Task: estimate the HSE06 result for HgZnSnSeS3 (space group P1) (remark: doubtful: it includes the strain energy of another functional's geometry).
Answer: mixing enthalpy with respect to I-4 HgZnSnS4 and I-4 HgZnSnSe4 0.877 meV atom⁻¹